{"formula": "a-InGaZnO (In:Ga:Zn = 1:1:2)", "case": "O atom (bonded to 2 In and 2 Zn at 1.94 to 2.29 Å), quenched, defect-free, sample ID 2", "xc": "LAK on r2SCAN geometries", "remark": "such values missed their lab check; a learned potential made the glass", "C_Q(¹⁷O) [MHz]": 1.87}
{"formula": "amorphous ternary oxide containing indium and zinc in a mole ratio of 2 to 1", "case": "O atom (bonded to 5 In at 2.23 to 2.43 Å), quenched, defect-free, sample ID 2", "xc": "r2SCAN with semicore states", "remark": "such values missed their lab check; a learned potential made the glass", "C_Q(¹⁷O) [MHz]": 2.90}
{"formula": "amorphous ternary oxide containing indium and zinc in a mole ratio of 1 to 1", "case": "O atom (bonded to 3 In; 3.77 Å from the defect) at an O vacancy (charge +2; the missing O was bonded to 4 In; nearest metals In at 2.3 Å, In at 2.3 Å, In at 2.3 Å, In at 2.5 Å and In at 3.3 Å)", "xc": "LAK on r2SCAN geometries", "remark": "such values missed their lab check; a learned potential made the glass; the structure isn't a minimum in HSE06; includes a lasting rearrangement of the glass", "C_Q(¹⁷O) [MHz]": 4.60}
{"formula": "a-InGaZnO (In:Ga:Zn = 4:1:1)", "case": "O atom (bonded to 2 In, 1 Ga and 1 Zn at 1.97 to 2.23 Å), quenched, defect-free, sample ID 4", "xc": "HSE06 on r2SCAN geometries", "remark": "such values missed their lab check; a learned potential made the glass", "C_Q(¹⁷O) [MHz]": -2.40}
{"formula": "a-InGaZnO (In:Ga:Zn = 2:1:1)", "case": "O atom (bonded to 3 In; 3.36 Å from the defect) at interstitial H (charge +1; as a hydroxyl; nearest metals In at 2.6 Å, Ga at 2.6 Å, In at 2.6 Å, Ga at 2.6 Å and In at 2.9 Å)", "xc": "DFT-r2SCAN", "remark": "such values missed their lab check; a learned potential made the glass; includes a lasting rearrangement of the glass", "C_Q(¹⁷O) [MHz]": 5.93, "quadrupolar asymmetry": 0.81}
{"formula": "amorphous ternary oxide containing indium and gallium in a mole ratio of 1 to 5", "case": "O atom (bonded to 2 In and 2 Ga; 2.83 Å from the defect) at an O vacancy (charge 0; the missing O was bonded to 1 In and 2 Ga; nearest metals In at 1.5 Å, Ga at 1.8 Å, Ga at 2.5 Å, Ga at 3.4 Å and Ga at 3.7 Å)", "xc": "HSE06 on r2SCAN geometries", "remark": "such values missed their lab check; a learned potential made the glass", "C_Q(¹⁷O) [MHz]": -2.88}
{"formula": "amorphous InGaZnO4 (cooled at 270 K/ps)", "case": "O atom (bonded to 3 In and 1 Zn at 1.88 to 2.49 Å), defect-free, quenched sample 4", "xc": "DFT-r2SCAN", "remark": "such values missed their lab check; a learned potential made the glass", "C_Q(¹⁷O) [MHz]": -2.23, "quadrupolar asymmetry": 0.49}
{"formula": "a-InGaZnO (In:Ga:Zn = 5:1:3)", "case": "O atom (bonded to 2 In and 2 Zn; 3.63 Å from the defect) at an O vacancy (charge +2; the missing O was bonded to 3 In and 1 Zn; nearest metals In at 2.3 Å, In at 2.3 Å, Zn at 2.6 Å, In at 2.6 Å and In at 3.7 Å)", "xc": "DFT-r2SCAN", "remark": "such values missed their lab check; a learned potential made the glass", "C_Q(¹⁷O) [MHz]": 2.78, "quadrupolar asymmetry": 0.38}